## CuMgRhF6 (space group P42nm)
r2SCAN results
electron density-of-states effective mass: 4.4 m0
conduction-band effective DOS at 300 K: 2.3e+20 per cm³
energy difference between the first and second conduction bands: 0.00 eV
energy spacing of the two uppermost valence bands: 0.00 eV

## KHgPS4 (space group P21/m)
r2SCAN+rVV10 results
electron density-of-states effective mass: 1.9 m0
conduction-band effective DOS at 300 K: 6.4e+19 per cm³
energy difference between the first and second conduction bands: 0.54 eV
hole eff. mass: 1.5 m0
m_h* (DOS): 2.9 m0
hole effective density of states (Nv) at 300 K: 1.3e+20 per cm³

## La2O4Zn (space group C2/m)
r2SCAN results
electron density-of-states effective mass: 0.58 m0
conduction-band effective DOS at 300 K: 1.1e+19 per cm³
energy difference between the first and second conduction bands: 1.08 eV
hole eff. mass: 3.1 m0
m_h* (DOS): 5.4 m0
hole effective density of states (Nv) at 300 K: 3.1e+20 per cm³

## AsCdK4P (space group R3m)
r2SCAN+rVV10 results
electron density-of-states effective mass: 0.28 m0
conduction-band effective DOS at 300 K: 3.6e+18 per cm³
energy difference between the first and second conduction bands: 1.97 eV
hole eff. mass: 3.5 m0
m_h* (DOS): 8.1 m0
hole effective density of states (Nv) at 300 K: 5.8e+20 per cm³